Simulation summary

Compound & Space group & System & Theory & Remark & Result \\
\hline
CoSi2 & Fm-3m & stoichiometric crystal & r2SCAN + transition-state theory with r2SCAN vibrations & this method missed its lab check on diffusion in compounds; the vibrations may not be converged with the k-points; a lower path may exist & log10 of the net-transport (not tracer) diffusivity of whole formula units in cm²/s at 100 °C -54.2; log10 of the net-transport (not tracer) diffusivity of whole formula units in cm²/s at 300 °C -36.3; log10 of the net-transport (not tracer) diffusivity of whole formula units in cm²/s at 400 °C -31.3; prefactor of the net-transport (not tracer) diffusivity of whole formula units 0.002 cm²/s \\
Pd2Si & P-62m, #189 & stoichiometric crystal & PBEsol + transition-state theory with r2SCAN vibrations & the same calculation in r2SCAN missed its lab check on diffusion in compounds; the vibrations may not be converged with the k-points; the crystal distorts easily, so it may depend on the cell; may be far off, as the crystal is nearly unstable; a lower path may exist & log10 of the net-transport (not tracer) diffusivity of whole formula units in cm²/s at 100 °C (along c) -31.0; log10 of the net-transport (not tracer) diffusivity of whole formula units in cm²/s at 300 °C (along c) -21.4; log10 of the net-transport (not tracer) diffusivity of whole formula units in cm²/s at 400 °C (along c) -18.8 \\